{"formula": "Al3SbO7", "sg": "R3m", "xc": "MACE-MPA-0 (machine-learned potential)", "lowest ω_opt(Γ) (< 0 if imaginary) [cm⁻¹]": -45.55}
{"formula": "carbon disulfide (CS2)", "sg": "P42/mnm", "case": "+2.25% biaxial strain parallel to (001), zero out-of-plane strain", "xc": "HSE06+D3", "lowest ω_opt(Γ) (< 0 if imaginary) [cm⁻¹]": 32.97}
{"formula": "Mo2In2C", "sg": "P63/mmc", "xc": "PET-OMAD-S (machine-learned potential)", "lowest ω_opt(Γ) (< 0 if imaginary) [cm⁻¹]": 21.22}
{"formula": "KMg4Bi3", "sg": "R-3m", "xc": "MACE-MPA-0 (machine-learned potential)", "lowest ω_opt(Γ) (< 0 if imaginary) [cm⁻¹]": 29.69}
{"formula": "Sn2Pb3Se3Te2", "sg": "R-3m", "xc": "PET-MAD-S 1.6 (machine-learned potential)", "lowest ω_opt(Γ) (< 0 if imaginary) [cm⁻¹]": -34.68}
{"formula": "Mg2ScPd3", "sg": "P4/mmm", "xc": "PBEsol", "lowest ω_opt(Γ) (< 0 if imaginary) [cm⁻¹]": 90.53}
{"formula": "BaNiS3", "sg": "P63/mmc", "xc": "PET-OMAD-S (machine-learned potential)", "lowest ω_opt(Γ) (< 0 if imaginary) [cm⁻¹]": 37.73}
{"formula": "ScSeTe", "sg": "P-1", "xc": "r²SCAN", "lowest ω_opt(Γ) (< 0 if imaginary) [cm⁻¹]": 56.80}
{"formula": "SrAuGe3", "sg": "I4mm", "xc": "PET-OMAD-S (machine-learned potential)", "lowest ω_opt(Γ) (< 0 if imaginary) [cm⁻¹]": 63.47}
{"formula": "BaMgAuSi2", "sg": "I-4m2", "xc": "PBEsol", "lowest ω_opt(Γ) (< 0 if imaginary) [cm⁻¹]": 73.77}
{"formula": "Ge3SeTe2", "sg": "Immm", "xc": "PET-OMAD-S (machine-learned potential)", "lowest ω_opt(Γ) (< 0 if imaginary) [cm⁻¹]": -99.14}
{"formula": "Hf3NiN", "sg": "Cmcm", "xc": "PBEsol", "lowest ω_opt(Γ) (< 0 if imaginary) [cm⁻¹]": 80.52}
{"formula": "HfSi3C4", "sg": "Amm2", "xc": "PBEsol", "lowest ω_opt(Γ) (< 0 if imaginary) [cm⁻¹]": 130.6}
{"formula": "In2AuSb", "sg": "Amm2", "xc": "PET-OMat-S (machine-learned potential)", "remark": "doubtful: it relaxed to a cell whose proportions differ from the given one's by over 8%", "lowest ω_opt(Γ) (< 0 if imaginary) [cm⁻¹]": 31.92}
{"formula": "WS2", "case": "sheet, -0.5% biaxial strain in its plane", "xc": "GFN1-xTB (tight binding)", "lowest ω_opt(Γ) (< 0 if imaginary) [cm⁻¹]": 310.1}
{"formula": "MgZnSe2", "sg": "P3m1", "xc": "PET-MAD-S 1.6 (machine-learned potential)", "lowest ω_opt(Γ) (< 0 if imaginary) [cm⁻¹]": 56.27}
{"formula": "NaAlGeSe4", "sg": "I-4", "xc": "PET-OMAD-S (machine-learned potential)", "lowest ω_opt(Γ) (< 0 if imaginary) [cm⁻¹]": 59.37}
{"formula": "methane (CH4)", "sg": "I-43m", "case": "at a pressure of 1 GPa", "xc": "HSE06+D3", "remark": "doubtful: two programs disagree under rVV10", "lowest ω_opt(Γ) (< 0 if imaginary) [cm⁻¹]": 200.0}
{"formula": "Nb2MoGe2", "sg": "P4/mbm", "xc": "HSEsol", "lowest ω_opt(Γ) (< 0 if imaginary) [cm⁻¹]": 98.04}
{"formula": "Re3TiS4Te4", "sg": "R3m", "xc": "MACE-MPA-0 (machine-learned potential)", "lowest ω_opt(Γ) (< 0 if imaginary) [cm⁻¹]": 70.67}
{"formula": "KNaAl2Ge2", "sg": "P4mm", "case": "at a pressure of 8 GPa", "xc": "PET-OMAD-S (machine-learned potential)", "lowest ω_opt(Γ) (< 0 if imaginary) [cm⁻¹]": 103.3}
{"formula": "Ag3NpO4", "sg": "Fmmm", "xc": "SevenNet-l3i5 (machine-learned potential)", "lowest ω_opt(Γ) (< 0 if imaginary) [cm⁻¹]": -150.9}
{"formula": "RbBe4P3", "sg": "R-3m", "xc": "MACE-MPA-0 (machine-learned potential)", "lowest ω_opt(Γ) (< 0 if imaginary) [cm⁻¹]": 71.04}
{"formula": "MnCo7", "sg": "I4/mmm", "xc": "PET-OMat-S (machine-learned potential)", "lowest ω_opt(Γ) (< 0 if imaginary) [cm⁻¹]": 87.91}
{"formula": "C3H5N5", "sg": "P21/c", "case": "at a pressure of 4 GPa", "xc": "HSE06+D3(BJ)", "lowest ω_opt(Γ) (< 0 if imaginary) [cm⁻¹]": 40.53}
{"formula": "CdZn7Te8", "sg": "R3m", "xc": "MACE-MPA-0 (machine-learned potential)", "lowest ω_opt(Γ) (< 0 if imaginary) [cm⁻¹]": 17.84}
{"formula": "V2CoGa", "sg": "Ama2", "xc": "MACE-MPA-0 (machine-learned potential)", "lowest ω_opt(Γ) (< 0 if imaginary) [cm⁻¹]": 95.92}
{"formula": "C17H10N5O8Te4", "sg": "P-1", "xc": "HSE06+D3(BJ)", "remark": "doubtful: the cell isn't fully relaxed", "lowest ω_opt(Γ) (< 0 if imaginary) [cm⁻¹]": 21.89}
{"formula": "PdNiCuSn", "sg": "Pmmm", "xc": "HSE06", "lowest ω_opt(Γ) (< 0 if imaginary) [cm⁻¹]": 115.9}
{"formula": "PdRuF6", "sg": "P312", "xc": "MACE-MPA-0 (machine-learned potential)", "lowest ω_opt(Γ) (< 0 if imaginary) [cm⁻¹]": 101.5}
{"formula": "AuVF6", "sg": "R-3", "xc": "PBEsol", "lowest ω_opt(Γ) (< 0 if imaginary) [cm⁻¹]": 68.00}
{"formula": "RuPd3Ir2Si3", "sg": "Amm2", "xc": "PBEsol", "lowest ω_opt(Γ) (< 0 if imaginary) [cm⁻¹]": 63.26}